Relaxed structures from a DFT study of a free-standing (001) film of 6 cation layers cut from antipolar orthorhombic (Pbca) Hf0.5Zr0.5O2; indexed on a 10.0 × 5.2 × 5.1 Å cell, Hf and Zr in alternate planes, bare, doped with 2 La for Hf and 1 O vacancy per 53 Å² cell

They can include metastable forms, forms that only their symmetry keeps from distorting, and reference structures, such as a clean host or a free molecule. Many lattices were held, and may come from another functional. Learned potentials proposed many of the starting structures, and made any amorphous part.

A film (10 Hf, 2 La, 47 O and 12 Zr atoms), relaxed in r2SCAN+rVV10:
71
Lattice="5.238 0 0 0 10.0239 0 0 0 29.2" pbc="T T F"
O 1.566 4.994 7.024
O 4.244 9.979 7.007
O 1.853 1.875 7.665
O 4.481 3.038 7.756
Zr 2.617 3.629 8.15
Hf 0.027 1.274 8.182
Zr 3.046 8.961 8.204
Hf 0.431 6.005 8.278
O 4.608 7.803 8.727
O 1.98 7.142 8.813
O 3.974 5.208 9.321
O 1.352 9.777 9.275
O 3.882 0.224 9.503
O 1.279 4.711 9.542
O 0.591 2.022 10.184
O 3.185 2.882 10.21
Zr 5.143 8.781 10.648
Hf 2.392 1.104 10.73
Zr 4.997 3.782 10.722
Hf 2.519 6.113 10.676
O 0.713 7.038 11.31
O 3.32 7.88 11.256
O 4.018 0.179 11.936
O 1.281 9.736 11.916
O 1.401 4.738 11.995
O 3.91 5.218 11.969
O 1.978 2.013 12.664
O 4.606 2.875 12.664
Hf 0.172 1.088 13.236
Hf 0.243 6.076 13.224
Zr 2.83 8.793 13.183
Zr 2.813 3.79 13.266
O 2.002 7.034 13.842
O 4.634 7.863 13.768
O 3.873 0.179 14.439
O 1.374 9.759 14.437
O 1.284 4.718 14.542
O 4.02 5.199 14.527
O 0.639 2.028 15.187
O 3.291 2.865 15.185
Hf 2.446 1.111 15.717
Zr 5.085 8.734 15.674
Zr 5.079 3.811 15.841
Hf 2.471 6.088 15.775
O 0.65 6.987 16.307
O 3.269 7.886 16.283
O 4.015 0.206 16.908
O 1.292 9.729 16.938
O 1.398 4.733 17.107
O 3.887 5.178 17.093
O 1.989 2.063 17.688
O 4.636 2.869 17.815
Hf 0.198 1.04 18.125
Zr 2.86 8.916 18.237
Hf 0.217 6.093 18.283
Zr 2.819 3.78 18.488
O 4.626 7.926 18.704
O 1.925 7.212 18.775
O 4.051 0.28 19.466
O 1.41 9.944 19.49
O 3.961 5.387 19.608
O 1.312 4.844 19.691
O 3.22 2.866 20.406
Zr 5.204 8.782 20.641
Zr 2.483 6.491 20.756
O 3.207 8.409 21.121
La 2.659 0.821 21.281
O 0.575 6.942 21.301
La 4.905 4.323 21.365
O 0.308 0.288 21.876
O 3.126 5.317 22.193

A film (10 Hf, 2 La, 47 O and 12 Zr atoms), relaxed in r2SCAN+rVV10:
71
Lattice="5.238 0 0 0 10.0239 0 0 0 29.2" pbc="T T F"
O 4.244 0.022 7.024
O 1.56 5.058 7.015
O 1.853 1.935 7.676
O 4.479 3.098 7.762
Zr 2.614 3.698 8.146
Hf 0.027 1.34 8.196
Zr 3.048 9.029 8.223
Hf 0.426 6.076 8.268
O 4.607 7.876 8.749
O 1.985 7.212 8.791
O 3.967 5.274 9.298
O 1.356 9.842 9.306
O 3.886 0.295 9.529
O 1.274 4.782 9.526
O 0.588 2.088 10.194
O 3.184 2.95 10.219
Hf 2.388 1.174 10.746
Zr 4.998 3.854 10.715
Hf 2.522 6.203 10.656
Zr 5.137 8.871 10.675
O 0.702 7.112 11.277
O 3.32 7.961 11.279
O 3.908 5.287 11.931
O 4.015 0.266 11.984
O 1.401 4.823 11.955
O 1.282 9.805 11.961
O 1.976 2.087 12.652
O 4.609 2.952 12.698
Zr 2.786 3.873 13.234
Hf 0.214 6.189 13.179
Zr 2.862 8.909 13.234
Hf 0.198 1.168 13.274
O 2.002 7.13 13.79
O 4.639 7.963 13.807
O 3.993 5.271 14.45
O 3.905 0.291 14.533
O 1.257 4.828 14.456
O 1.402 9.831 14.522
O 0.685 2.111 15.161
O 3.245 2.951 15.235
Zr 5.07 3.854 15.72
Hf 2.465 6.248 15.669
Hf 2.456 1.161 15.846
Zr 5.093 8.904 15.786
O 0.665 7.114 16.307
O 3.257 8.014 16.276
O 1.4 4.809 16.92
O 3.909 5.306 16.953
O 4.013 0.285 17.1
O 1.266 9.86 17.089
O 4.618 2.925 17.736
O 1.999 2.117 17.776
Zr 2.815 3.938 18.142
Hf 0.241 6.098 18.218
Zr 2.841 8.92 18.298
Hf 0.208 1.199 18.488
O 1.988 7.1 18.731
O 4.572 7.817 18.76
O 1.415 4.75 19.47
O 4.045 5.125 19.497
O 1.333 9.664 19.602
O 3.951 0.187 19.686
O 0.639 2.146 20.373
Zr 2.577 6.245 20.651
Zr 5.121 8.531 20.755
O 0.596 6.628 21.183
La 0.039 4.183 21.274
O 3.197 8.104 21.263
La 2.291 0.701 21.359
O 2.924 4.691 21.864
O 0.514 9.72 22.185

A film (10 Hf, 2 La, 47 O and 12 Zr atoms), relaxed in r2SCAN+rVV10:
71
Lattice="5.238 0 0 0 10.0239 0 0 0 28.9" pbc="T T F"
O 1.541 5.036 7.033
O 4.209 10.016 7.004
O 1.82 1.911 7.664
O 4.451 3.077 7.747
Hf 5.233 1.31 8.181
Zr 2.589 3.662 8.152
Zr 3.015 8.995 8.199
Hf 0.398 6.035 8.288
O 4.572 7.83 8.723
O 1.938 7.175 8.84
O 3.942 5.242 9.339
O 1.319 9.808 9.265
O 3.853 0.25 9.499
O 1.246 4.74 9.554
O 0.556 2.054 10.179
O 3.154 2.911 10.196
Zr 5.116 8.801 10.645
Hf 2.362 1.133 10.722
Zr 4.96 3.812 10.73
Hf 2.476 6.133 10.692
O 0.687 7.071 11.349
O 3.295 7.893 11.264
O 3.982 0.194 11.928
O 1.253 9.761 11.902
O 1.356 4.765 12.02
O 3.868 5.249 11.996
O 1.951 2.04 12.642
O 4.561 2.9 12.637
Hf 0.144 1.12 13.209
Zr 2.802 8.796 13.17
Zr 2.778 3.821 13.28
Hf 0.199 6.085 13.265
O 4.579 7.859 13.793
O 1.946 7.067 13.912
O 3.862 0.169 14.429
O 1.34 9.76 14.414
O 1.243 4.739 14.596
O 3.974 5.218 14.581
O 0.611 2.057 15.091
O 3.29 2.86 15.122
Hf 2.423 1.107 15.658
Zr 5.084 8.774 15.674
Hf 2.393 6.124 15.838
Zr 5.012 3.785 15.86
O 0.584 7.034 16.405
O 3.265 7.893 16.351
O 1.3 9.766 16.94
O 4.045 0.195 16.955
O 1.291 4.755 17.169
O 3.787 5.215 17.172
O 1.956 2.144 17.377
O 4.521 2.854 17.806
Hf 0.311 1.137 18.194
Zr 2.856 8.911 18.192
Zr 2.641 3.782 18.434
Hf 0.137 6.046 18.441
O 1.808 7.229 18.744
O 4.349 7.76 19.153
O 4.042 0.468 19.538
O 1.412 9.753 19.481
O 1.392 2.283 19.74
O 1.378 4.916 19.755
O 4.043 4.901 19.76
La 2.698 6.654 20.812
Zr 5.172 9.018 20.89
Zr 2.506 0.895 21.006
La 0.084 3.425 21.145
O 0.526 7.239 21.503
O 3.265 9.011 21.567
O 3.278 2.605 21.674
O 0.725 0.6 21.896

A film (10 Hf, 2 La, 47 O and 12 Zr atoms), relaxed in r2SCAN+rVV10:
71
Lattice="5.238 0 0 0 10.0239 0 0 0 29.4" pbc="T T F"
O 1.459 4.976 7.014
O 4.145 9.949 7.024
O 1.751 1.851 7.663
O 4.367 3.011 7.744
Zr 2.51 3.611 8.146
Hf 5.163 1.258 8.185
Zr 2.944 8.95 8.228
Hf 0.325 5.999 8.26
O 1.877 7.136 8.795
O 4.496 7.792 8.776
O 3.87 5.192 9.289
O 1.247 9.761 9.306
O 3.778 0.222 9.529
O 1.173 4.715 9.523
O 0.486 2.021 10.158
O 3.079 2.88 10.226
Hf 2.27 1.097 10.745
Zr 4.907 3.781 10.712
Hf 2.431 6.12 10.651
Zr 5.018 8.807 10.689
O 0.639 7.075 11.333
O 3.226 7.865 11.315
O 3.823 5.222 11.928
O 3.892 0.188 11.992
O 1.307 4.772 11.951
O 1.165 9.731 11.958
O 1.832 2.014 12.62
O 4.53 2.88 12.663
Zr 2.7 3.756 13.188
Hf 0.134 6.145 13.184
Hf 0.063 1.065 13.296
Zr 2.728 8.806 13.257
O 4.508 7.859 13.856
O 1.853 7.081 14.012
O 3.784 0.147 14.542
O 1.167 4.735 14.455
O 3.895 5.228 14.459
O 1.283 9.761 14.501
O 3.156 2.803 15.032
O 0.485 2.013 15.196
Zr 4.922 3.805 15.591
Hf 2.328 5.966 15.815
Zr 4.975 8.851 15.833
Hf 2.314 1.114 15.895
O 3.661 7.342 16.563
O 0.973 7.261 16.738
O 3.713 0.022 17.05
O 3.649 4.651 17.024
O 1.021 4.757 17.002
O 1.043 9.872 17.005
O 2.006 2.316 17.582
Zr 4.89 6.104 18.063
La 5.165 1.318 18.534
La 2.402 8.522 18.471
Zr 2.193 4.021 18.767
O 3.024 5.933 19.068
O 4.814 7.726 19.378
O 0.479 5.014 19.546
O 1.534 0.232 19.715
O 3.814 3.005 19.661
O 4.157 0.189 20.341
O 1.393 2.832 20.411
O 1.981 7.85 20.839
Hf 3.661 6.884 20.99
Hf 2.723 1.396 21.122
Zr 4.909 3.704 21.226
Zr 0.521 9.219 21.333
O 3.757 5.147 21.85
O 4.086 2.302 22.252
O 4.609 7.962 22.287
O 1.583 0.456 22.386

A film (10 Hf, 2 La, 47 O and 12 Zr atoms), relaxed in r2SCAN+rVV10:
71
Lattice="5.238 0 0 0 10.0239 0 0 0 29.3" pbc="T T F"
O 1.566 4.963 6.988
O 4.24 9.937 6.976
O 1.848 1.832 7.629
O 4.48 2.996 7.689
Hf 0.022 1.238 8.146
Zr 2.621 3.588 8.101
Hf 0.43 5.964 8.246
Zr 3.045 8.917 8.171
O 4.604 7.758 8.701
O 1.975 7.102 8.794
O 1.355 9.733 9.24
O 3.972 5.164 9.282
O 3.888 0.171 9.475
O 1.277 4.666 9.508
O 0.583 1.976 10.145
O 3.191 2.832 10.133
Hf 2.512 6.061 10.646
Zr 5.149 8.743 10.618
Hf 2.394 1.065 10.683
Zr 4.989 3.744 10.686
O 0.719 7.006 11.295
O 3.337 7.814 11.256
O 4.009 0.124 11.919
O 3.907 5.172 11.929
O 1.292 9.687 11.884
O 1.4 4.706 11.974
O 1.981 1.981 12.572
O 4.572 2.824 12.591
Hf 0.195 1.073 13.152
Hf 0.215 6.063 13.2
Zr 2.86 8.73 13.156
Zr 2.805 3.762 13.258
O 4.631 7.846 13.811
O 1.98 7.022 13.88
O 1.381 9.689 14.431
O 3.85 0.155 14.477
O 1.285 4.697 14.511
O 4.017 5.178 14.469
O 0.659 2.028 14.937
O 3.261 2.795 15.196
Hf 2.36 1.063 15.66
Zr 5.113 3.719 15.825
Hf 2.438 6.057 15.754
Zr 5.076 8.96 15.763
O 3.712 7.573 16.447
O 1.063 7.509 16.57
O 1.046 5.105 16.943
O 1.023 0.119 16.985
O 3.701 4.842 16.961
O 3.724 0.368 17.132
O 0.549 2.706 17.557
Zr 4.901 6.355 17.906
La 2.419 8.703 18.41
Zr 5.041 1.159 18.594
O 2.905 6.406 18.763
La 2.132 4.162 18.883
O 4.961 7.968 19.196
O 1.373 0.428 19.607
O 3.839 2.628 19.6
O 0.006 5.276 19.654
O 4.046 0.154 20.263
O 1.273 2.857 20.723
Hf 3.647 6.738 20.716
O 2.125 8.002 20.723
Hf 2.597 1.346 21.176
Zr 4.712 3.638 21.17
Zr 0.446 9.063 21.184
O 3.138 4.942 21.277
O 4.758 7.599 22.079
O 1.445 0.282 22.324
O 3.884 2.331 22.312

A film (10 Hf, 2 La, 47 O and 12 Zr atoms), relaxed in r2SCAN+rVV10:
71
Lattice="5.238 0 0 0 10.0239 0 0 0 29.3" pbc="T T F"
O 1.424 4.991 7.005
O 4.091 9.95 6.99
O 1.699 1.854 7.613
O 4.328 3.022 7.679
Hf 5.115 1.267 8.145
Zr 2.473 3.604 8.112
Zr 2.903 8.939 8.193
Hf 0.284 5.984 8.264
O 4.457 7.777 8.733
O 1.822 7.129 8.829
O 3.831 5.189 9.302
O 1.211 9.755 9.254
O 3.748 0.194 9.496
O 1.137 4.697 9.528
O 0.453 2.012 10.113
O 3.058 2.845 10.127
Zr 5.003 8.774 10.637
Hf 2.241 1.091 10.69
Zr 4.85 3.757 10.698
Hf 2.373 6.095 10.665
O 3.207 7.837 11.306
O 0.588 7.055 11.376
O 1.131 9.72 11.915
O 3.877 0.152 11.957
O 1.25 4.727 11.99
O 3.746 5.187 11.952
O 1.865 2.015 12.54
O 4.484 2.85 12.588
Hf 0.09 6.021 13.21
Zr 2.742 8.872 13.202
Hf 0.094 1.118 13.257
Zr 2.694 3.73 13.278
O 4.026 7.515 14.033
O 1.425 7.339 14.088
O 1.402 9.854 14.437
O 3.886 0.125 14.507
O 1.326 4.866 14.518
O 3.955 5.123 14.491
O 0.669 2.047 15.004
O 3.225 2.787 15.09
Zr 2.586 6.295 15.501
Zr 2.415 1.131 15.729
La 5.23 8.626 15.893
La 5.106 3.828 16.108
O 2.96 8.028 16.548
O 0.55 6.294 16.841
O 2.933 4.896 17.039
O 1.374 0.03 17.269
O 3.99 0.636 17.291
O 1.46 2.546 17.577
Zr 2.91 9.103 18.405
Hf 0.246 1.185 18.632
Zr 2.56 3.845 18.651
Hf 0.41 6.523 18.808
O 4.836 8.302 18.783
O 4.315 2.955 18.982
O 2.27 7.301 19.049
O 4.039 5.422 19.576
O 1.494 9.923 19.758
O 1.384 4.952 19.908
O 4.044 0.359 19.989
O 1.328 2.418 20.277
Zr 4.856 3.914 20.92
Hf 2.787 6.518 20.97
Zr 0.092 8.958 21.125
Hf 2.487 1.097 21.211
O 0.822 7.111 21.162
O 3.489 8.267 21.562
O 3.867 2.429 21.753
O 3.772 5.148 22.039
O 1.132 0.139 22.31

A film (10 Hf, 2 La, 47 O and 12 Zr atoms), relaxed in r2SCAN+rVV10:
71
Lattice="5.238 0 0 0 10.0239 0 0 0 29.3" pbc="T T F"
O 1.502 4.992 6.994
O 4.17 9.966 6.985
O 1.783 1.867 7.621
O 4.408 3.034 7.682
Hf 5.194 1.277 8.141
Zr 2.553 3.618 8.109
Hf 0.366 5.999 8.248
Zr 2.986 8.951 8.193
O 4.55 7.795 8.717
O 1.914 7.137 8.791
O 3.917 5.204 9.297
O 1.291 9.771 9.252
O 3.83 0.22 9.488
O 1.218 4.715 9.519
O 0.531 2.034 10.117
O 3.137 2.872 10.142
Hf 2.461 6.117 10.642
Zr 5.082 8.79 10.634
Hf 2.321 1.11 10.687
Zr 4.934 3.777 10.695
O 3.259 7.885 11.229
O 0.675 7.063 11.338
O 3.944 0.195 11.946
O 1.205 9.751 11.904
O 1.348 4.753 11.979
O 3.837 5.22 11.955
O 1.928 2.047 12.554
O 4.562 2.888 12.613
Hf 0.156 1.124 13.244
Hf 0.174 6.052 13.191
Zr 2.821 8.872 13.171
Zr 2.763 3.766 13.263
O 4.342 7.709 13.776
O 1.653 7.266 14.072
O 1.455 9.834 14.42
O 3.922 0.161 14.511
O 1.33 4.817 14.531
O 3.977 5.268 14.539
O 0.697 2.005 15.033
O 3.251 2.816 15.088
Zr 2.529 6.194 15.647
Zr 2.454 1.129 15.713
La 0.039 8.615 15.828
La 5.122 3.8 16.101
O 3.045 7.973 16.522
O 0.623 6.247 16.869
O 2.98 4.796 17.107
O 4.038 0.597 17.297
O 1.433 10.001 17.253
O 1.486 2.504 17.592
Zr 2.966 9.056 18.391
Hf 0.298 1.124 18.624
Zr 2.594 3.748 18.72
Hf 0.466 6.482 18.845
O 4.891 8.257 18.799
O 4.362 2.886 19.037
O 2.339 7.247 19.045
O 4.101 5.365 19.598
O 1.556 9.874 19.754
O 4.101 0.304 19.997
O 1.441 4.906 19.953
O 1.402 2.368 20.286
Zr 4.913 3.856 20.948
Hf 2.851 6.468 20.978
O 0.88 7.075 21.144
Zr 0.144 8.92 21.127
Hf 2.553 1.038 21.221
O 3.548 8.217 21.582
O 3.929 2.366 21.785
O 3.823 5.095 22.057
O 1.193 0.09 22.315

A film (10 Hf, 2 La, 47 O and 12 Zr atoms), relaxed in r2SCAN+rVV10:
71
Lattice="5.238 0 0 0 10.0239 0 0 0 29.2" pbc="T T F"
O 4.145 0.375 6.995
O 1.668 5.308 7.027
O 1.826 2.185 7.592
O 4.481 3.421 7.722
Zr 3.052 9.287 8.136
Hf 0.007 1.635 8.16
Zr 2.6 3.913 8.177
Hf 0.317 6.155 8.193
O 4.459 7.918 8.274
O 1.317 0.031 9.093
O 1.595 7.465 9.067
O 3.915 5.458 9.321
O 1.235 4.955 9.528
O 3.895 0.414 9.58
O 0.599 2.351 10.034
O 3.134 3.104 10.316
Zr 0.141 8.733 10.351
Hf 2.266 1.303 10.623
Hf 2.489 6.276 10.712
Zr 5.019 4.039 10.812
O 3.543 8.089 10.919
O 0.98 7.444 11.634
O 0.722 0.161 11.762
O 1.312 5.034 11.952
O 3.899 5.45 11.988
O 3.097 1.241 12.452
O 5.157 2.998 12.635
La 2.57 8.791 13.094
La 2.602 3.611 13.318
Zr 0.155 6.104 13.46
Zr 5.045 1.237 13.655
O 4.619 7.807 14.034
O 1.919 6.975 14.194
O 1.122 9.889 14.63
O 3.766 0.02 14.737
O 3.916 5.102 14.715
O 1.156 4.781 14.777
O 1.029 2.263 15.07
O 3.707 2.461 15.148
Zr 5.046 8.698 15.902
Hf 2.386 0.973 15.959
Zr 5.032 3.81 15.994
Hf 2.428 6.068 15.964
O 0.647 6.972 16.643
O 3.278 7.808 16.602
O 3.989 0.135 17.242
O 1.257 9.687 17.175
O 1.373 4.657 17.298
O 3.869 5.107 17.252
O 1.906 2.003 17.792
O 4.529 2.774 17.884
Hf 0.128 1.037 18.516
Hf 0.265 6.063 18.505
Zr 2.897 8.731 18.486
Zr 2.743 3.709 18.564
O 2.055 6.982 19.072
O 4.685 7.817 19.065
O 3.997 5.164 19.702
O 1.369 9.668 19.652
O 3.912 0.137 19.888
O 1.296 4.706 19.952
O 0.687 2.081 20.347
O 3.289 2.723 20.464
Hf 2.218 0.931 20.921
Zr 4.842 3.89 21.007
Hf 2.626 6.24 21.046
Zr 0.025 8.582 21.077
O 3.412 7.997 21.514
O 0.805 6.835 21.576
O 3.651 4.902 22.205
O 1.074 9.971 22.18

A film (10 Hf, 2 La, 47 O and 12 Zr atoms), relaxed in r2SCAN+rVV10:
71
Lattice="5.238 0 0 0 10.0239 0 0 0 29.2" pbc="T T F"
O 4.335 0.029 6.996
O 1.62 5.073 6.995
O 4.027 7.225 7.334
O 1.856 1.988 7.602
O 4.577 3.285 7.836
Hf 0.139 5.903 8.011
Hf 0.03 1.368 8.134
Zr 2.589 3.712 8.122
Zr 3.136 8.841 8.063
O 1.17 7.309 8.992
O 1.4 9.877 9.151
O 4 0.252 9.397
O 1.245 4.75 9.491
O 3.902 5.258 9.46
O 3.539 7.88 9.927
O 3.214 2.829 10.108
O 0.591 2.035 10.281
Hf 2.346 6.263 10.491
Zr 0.063 8.861 10.465
Zr 4.984 3.776 10.57
Hf 2.493 1.039 10.678
O 0.866 7.257 11.592
O 1.219 9.849 11.822
O 3.884 9.886 11.827
O 1.437 4.771 12.017
O 3.458 6.503 12.25
O 2.347 2.04 12.616
O 4.411 3.852 12.575
Zr 5.215 5.994 13.084
La 5.147 1.349 13.238
La 2.563 8.582 13.236
Zr 2.542 3.786 13.547
O 0.133 7.71 14.13
O 1.259 0.014 14.706
O 1.252 5.181 14.68
O 3.843 5.254 14.731
O 3.826 10.007 14.695
O 1.256 2.644 15.068
O 3.786 2.65 15.114
Hf 2.536 1.108 15.866
Zr 5.128 3.948 15.93
Zr 5.209 8.825 15.858
Hf 2.526 6.078 16.146
O 3.332 7.884 16.412
O 0.774 7.073 16.712
O 4.087 0.224 17.21
O 1.376 9.796 17.176
O 1.45 4.703 17.322
O 3.962 5.197 17.301
O 2.032 2.068 17.799
O 4.642 2.857 17.816
Zr 2.967 8.849 18.406
Hf 0.239 1.124 18.471
Hf 0.381 6.171 18.546
Zr 2.852 3.735 18.585
O 2.208 7.049 19.016
O 4.757 7.913 19.027
O 1.469 9.732 19.632
O 4.117 5.232 19.717
O 4.004 0.213 19.851
O 1.425 4.781 19.969
O 0.805 2.166 20.311
O 3.417 2.79 20.465
Hf 2.317 1 20.896
Zr 4.964 3.978 21.019
Hf 2.747 6.325 21.022
Zr 0.095 8.684 21.042
O 0.893 6.921 21.466
O 3.504 8.084 21.529
O 1.154 0.035 22.153
O 3.758 4.991 22.205

A film (10 Hf, 2 La, 47 O and 12 Zr atoms), relaxed in r2SCAN+rVV10:
71
Lattice="5.238 0 0 0 10.0239 0 0 0 29.3" pbc="T T F"
O 4.149 0.026 7.049
O 1.437 5.085 7.018
O 1.74 1.955 7.628
O 4.373 3.111 7.889
Hf 5.187 1.333 8.221
Zr 2.472 3.711 8.165
Zr 2.936 9.061 8.248
Hf 0.288 6.096 8.263
O 1.829 7.25 8.83
O 4.467 7.886 8.803
O 3.818 5.306 9.274
O 1.251 9.859 9.326
O 1.139 4.819 9.518
O 3.771 0.318 9.557
O 0.508 2.088 10.187
O 3.001 2.977 10.247
Zr 4.853 3.825 10.641
Hf 2.389 6.252 10.652
Zr 5.018 8.87 10.726
Hf 2.294 1.153 10.818
O 0.607 7.151 11.431
O 3.216 7.947 11.365
O 1.294 4.833 11.928
O 3.807 5.322 11.912
O 3.874 0.243 12.012
O 1.155 9.813 11.977
O 4.496 2.919 12.51
O 1.909 2.099 12.792
Zr 2.726 3.907 13.071
Hf 0.046 1.171 13.343
Hf 0.122 6.019 13.287
Zr 2.713 8.868 13.339
O 1.459 7.318 14.108
O 4.011 7.336 14.125
O 1.391 4.743 14.488
O 1.415 10.018 14.492
O 4.004 9.982 14.464
O 4.015 4.819 14.552
O 5.106 2.282 15.086
Zr 2.708 6.196 15.664
La 2.7 1.428 15.921
La 0.099 8.618 15.951
Zr 0.047 3.997 16.155
O 2.897 7.957 16.545
O 0.865 6.113 16.673
O 1.837 3.493 16.919
O 3.847 5.253 17.219
O 1.373 0.12 17.343
O 4.027 0.163 17.286
O 4.432 2.76 17.722
Zr 2.801 8.964 18.538
Hf 0.024 1.06 18.619
Hf 0.256 6.25 18.635
Zr 2.887 3.795 18.749
O 4.723 8.036 18.806
O 2.04 7.185 19.076
O 1.604 2.213 19.259
O 4.002 5.341 19.745
O 1.328 4.829 19.772
O 1.315 9.83 19.798
O 3.906 0.265 19.969
O 3.793 2.827 20.468
Hf 2.153 1.353 21.044
Hf 2.643 6.385 21.049
Zr 0.06 8.761 21.129
Zr 5.038 4.195 21.301
O 0.709 6.826 21.427
O 3.404 8.126 21.45
O 1.169 2.863 21.88
O 0.999 0.085 22.198
O 3.6 5.129 22.282

A film (10 Hf, 2 La, 47 O and 12 Zr atoms), relaxed in r2SCAN+rVV10:
71
Lattice="5.238 0 0 0 10.0239 0 0 0 29.3" pbc="T T F"
O 1.421 5.013 6.982
O 4.107 10.018 6.977
O 1.731 1.92 7.646
O 4.336 3.085 7.748
Hf 5.132 1.316 8.139
Zr 2.468 3.676 8.128
Hf 0.308 6.062 8.232
Zr 2.931 9 8.2
O 1.887 7.174 8.702
O 4.506 7.859 8.716
O 3.871 5.264 9.325
O 1.22 9.828 9.258
O 3.766 0.308 9.47
O 1.161 4.786 9.501
O 0.462 2.115 10.121
O 3.028 2.983 10.251
Hf 2.425 6.201 10.597
Hf 2.25 1.151 10.667
Zr 4.881 3.84 10.707
Zr 4.98 8.858 10.683
O 3.12 8.008 11.111
O 0.635 7.113 11.225
O 3.841 0.319 11.904
O 1.255 4.855 11.926
O 1.136 9.834 11.887
O 3.768 5.346 12.056
O 1.831 2.064 12.62
O 4.469 2.94 12.621
Zr 2.615 3.789 13.067
Hf 0.165 6.255 13.157
Zr 2.699 8.947 13.15
Hf 0.03 1.115 13.282
O 4.527 8.039 13.327
O 1.849 7.202 14.1
O 3.831 0.172 14.432
O 1.116 4.786 14.446
O 1.317 9.88 14.42
O 4.338 6.076 15.016
O 0.33 2.191 15.115
O 3.152 3.663 15.063
Zr 2.462 5.805 15.748
La 5.172 8.547 15.77
La 2.515 1.377 15.893
Zr 5.004 3.939 15.892
O 1.646 7.21 17.002
O 3.832 9.942 17.16
O 1.262 4.608 17.267
O 3.805 5.092 17.264
O 1.199 9.966 17.327
O 4.178 2.567 17.489
O 4.313 7.594 18.104
Zr 2.585 8.805 18.444
Hf 5.053 0.95 18.545
Hf 0.362 6.167 18.506
Zr 2.912 3.781 18.701
O 1.485 2.245 18.995
O 3.63 0.011 19.684
O 4.276 5.127 19.692
O 1.651 7.345 19.696
O 1.019 9.847 19.855
O 1.646 4.838 20.04
O 3.957 2.506 20.184
Hf 2.277 1.136 20.846
Zr 0.084 3.784 21.1
Hf 3.052 6.067 21.272
O 4.176 7.678 21.251
Zr 0.811 8.326 21.444
O 1.379 2.577 21.864
O 1.888 9.816 22.225
O 4.114 4.747 22.282
O 1.556 6.74 22.323
